Computed values

amorphous InGaZnO4 of low density (4.75 g/cm³), Zn atom (with a share of the trapped electrons; neighbours O at 1.92 and 1.93 Å; nearest metal In at 2.51 Å; 4.99 Å from the defect) at interstitial H (charge -1; as a hydroxyl; nearest metals Ga at 2.4 Å, In at 2.5 Å, Zn at 2.7 Å, In at 2.9 Å and In at 3.0 Å) by r2SCAN ΔSCF (remark: not checked against measurements; a learned potential made the glass; metals trap two of the electrons, and in HSE06 such forms are almost never as stable as charge +1; without the cell's charged background, about 0.2 eV higher per unit of positive charge) → core-level Zn 2p binding-energy shift (relative to its element's mean in the defect-free film) 0.23 eV